ZrV₄Mo (F4̄3m) was studied in DFT-r2SCAN, where its bulk modulus equals 183 GPa.
Within DFT-r2SCAN, CaMgAu (P4/nmm) is found to have a bulk modulus of 52 GPa.
Within DFT-r2SCAN, CaSb₂O₄ (P4₂/mbc) is found to have a bulk modulus of 40 GPa.
Within DFT-r2SCAN, V2RuIr5 (Amm2) is found to have a bulk modulus of 342 GPa.